Computed values

monoclinic rubidium cerium neptunium sulfide (Rb3Ce2NpS6) (C2/m, no. 12) | r2SCAN+rVV10 | V/N 29.3 Å3/atom